{"compound": "cubic dysprosium sesquioxide (Dy2O3)", "space_group": "Ia-3, #206", "system": "Ir-on-Dy substitution, site 8a, first coordination shell 6 × O, average site–O distance 2.28 Å", "method": "DD-RSH-CAM", "remark": "this charge state isn't settled", "distance from the Ir atom to its nearest neighbour, O (charge -4) [Å]": 2.03, "displacement of the Ir atom from the lattice site (charge -4) [Å]": 1.41}
{"compound": "cubic SrTiO3", "space_group": "Pm-3m", "system": "Ir on Ti's site", "method": "DD-RSH-CAM", "distance from the Ir atom to its nearest neighbour, O (charge +3) [Å]": 1.89, "displacement of the Ir atom from the lattice site (charge +3) [Å]": 0.00, "distance from the Ir atom to its nearest neighbour, O (charge +2) [Å]": 1.90, "displacement of the Ir atom from the lattice site (charge +2) [Å]": 0.00, "distance from the Ir atom to its nearest neighbour, O (charge +1) [Å]": 1.88, "displacement of the Ir atom from the lattice site (charge +1) [Å]": 0.00}